DFT results

| compound | space group | case | functional | remark | result |
|---|---|---|---|---|---|
| K2CuVSe4 | Fddd | (100) face, 6.9 Å slab | HSE | doubtful: the run may have ended in a false, metastable or unconverged electronic or spin state | calculated VBM–CBM gap 0.28 eV |
| Pt3In | C2/m | Sn dopant on an In site (Sn_In), substituted fraction x = 1/8 | HSE | - | ΔE_sub 0.10 eV |
| Pd8Te | I4/mmm | - | HISS | - | calculated VBM–CBM gap 0.00 eV |
| MnFe2CoNi8 | P4/mmm | neutral Ni vacancy defect (Vac_Ni) (site 1 of 3), supercell of 48 atoms | GAM | - | density of states within about 0.4 eV of the Fermi energy 0.829 states/eV per atom; spin polarisation of the electronic states near the Fermi level -62.89 %; net spin magnetic moment per cell 65.12 μ_B; maximum site-projected spin moment 3.570 μ_B |
| NbWRuCo5 | Pmm2 | neutral W-on-Nb antisite, 32-atom cell, from the pure elements | GGA-PBEsol | - | defect formation enthalpy ΔHf 0.46 eV |
| HgCN2 | P21/c | Cu dopant on a Hg site (Cu_Hg), substituted fraction x = 1/8 | AK13 | - | net spin magnetic moment per cell 0.999 μ_B; maximum site-projected spin moment 0.556 μ_B |
| Pd3Se2 | Cmcm | (100) face, 5.4 Å slab | r²SCAN+SOC | - | calculated VBM–CBM gap 0.00 eV |
| FrY2F7 | Cmmm | neutral F vacancy (site 1 of 3), 30-atom cell | HSE | - | mean outward relaxation of the nearest neighbours around the defect 0.080 Å; largest host-atom relaxation distance 0.080 Å |